Compound & Case & Functional & Remark & Gibbs free energy of reaction at 500 K and 1 bar [kJ/mol] & Gibbs free energy of reaction at 700 K and 1 bar [kJ/mol] \\
\hline
gas-phase reaction Cr(iPr-amd)3 + H2O → Cr(OH)(iPr-amd)2 + HiPr-amd & iPr-amd: N,N'-diisopropylacetamidinato & ωB97M-V//PBE0-D3(BJ) & not checked against measurements & 25 & 7 \\